DFT results

a-SiO2 after densification, one NO molecule, at one cell's bottleneck, in a ring of 8 Si and 8 O atoms, centred 2.05 Å from the nearest atom of the undisturbed glass, closest contact O to O 2.46 Å by r²SCAN+rVV10 (remark: not checked against measurements; the glass is a bond-switching model; the search can miss sites where the gas takes an electron or reacts) -> barrier to permeation (highest point of the easiest path through the glass, relative to the free gas) 1.54 eV, barrier to diffusion (highest point of the easiest path through the glass, relative to the lowest site) 1.73 eV, zero-point correction to the barrier to permeation 0.06 eV
low-density a-InGaZnO4 (ρ = 5.24 g/cm³), 24 Ga atoms, defect-free, quenched sample 6 by r²SCAN with semicore states (remark: such values missed their lab check; a learned potential made the glass) -> mean size of the quadrupole coupling C_Q of ⁷¹Ga (over all) 17.0 MHz, mean size of the quadrupole coupling C_Q of ⁷¹Ga (over the 21 bonded to 4 O) 17.6 MHz, mean size of the quadrupole coupling C_Q of ⁷¹Ga (over the 3 bonded to 5 O) 12.9 MHz